First-principles data

Crystal	Space group	Case	Functional	Result
Rb2KTlF6	Fm-3m	-	r2SCAN	crystal density 4.40 g cm⁻³; energy above the lowest-energy combination of other phases 26 meV atom⁻¹; cohesion energy 3.61 eV per atom
Lu1 Pt1 Sn1	Pnma	element: Sn	PBEsol, harmonic	minimum PBEsol ω_opt at Γ (< 0 if imaginary) 47 cm-1; ω_max(Γ) (PBEsol, no NAC) 200 cm-1; PBEsol-calculated frequency of the lowest-lying cell-doubling phonon (negative for an unstable mode) 33 cm-1; PBEsol frequency of the most unstable phonon mode (negative, or 0 if no mode is unstable) 0 cm-1; maximum phonon frequency (PBEsol) 201 cm-1; ⟨ω_ph⟩ from PBEsol 110 cm-1
As1 O1 Rh1	Pca21	-	PBE	heat of formation -0.80 eV per atom
Cd3 La2 Sn1	P3m1	-	phonons alone in PBEsol, at 300 K	electron mean free path λ (300 K) 16.4 nm
Li3 S4 V1	I-42m	-	r2SCAN	absorption length at 30.4 nm (TDDFT) 328.9 nm; absorption length at 58.4 nm (TDDFT) 21.3 nm; R(30.4 nm) from TDDFT 0.07 %; R(58.4 nm) from TDDFT 6.2 %; ratio of the absorption depth at 30.4 nm to that at 58.4 nm 15.4
TmRuGe	Pnma	-	PBEsol, harmonic	Ge-sublattice mean force constant with the PBEsol functional 162 N/m
Be2 Cu1 Te4 Tl1	Pc	-	r2SCAN	heat of formation -0.29 eV per atom
CsGeI3 (cesium germanium triiodide)	R3m	-	vdW-DF-cx	energy gain from the polar distortion 3.0 meV atom⁻¹; polarization switching barrier 3.0 meV atom⁻¹
Bi1 Te1 Th1	Cmcm	-	r2SCAN+rVV10, from the optical spectrum	intraband plasma energy ħω_p 3.03 eV
Cu3 Na3 P2	P-3m1	-	r2SCAN+rVV10	V/N 21.8 Å³ per atom
Br2 Na5 P1 S4	Amm2	-	r2SCAN+rVV10	total (electronic + ionic) dielectric constant 7.2
Hg1 In4 Ni1	Cmmm	spin-restricted	r2SCAN	heat of formation -0.06 eV per atom
K2CeBr6	P-31m	-	r2SCAN+rVV10	V/N 38.0 Å³ per atom
scheelite-type CaZnF4	-	-	r2SCAN+rVV10	heat of formation -3.44 eV per atom
Ga3 Nb2 Zn3	R-3m	-	phonons alone in PBEsol, at 300 K	electron mean free path λ (300 K) 11.7 nm
Cu1 Ge3 Sr1	I4mm	-	r2SCAN	crystal density 6.15 g cm⁻³; energy above the lowest-energy combination of other phases 42 meV atom⁻¹; cohesion energy 3.80 eV per atom; total DOS at the Fermi energy 0.20 per eV per atom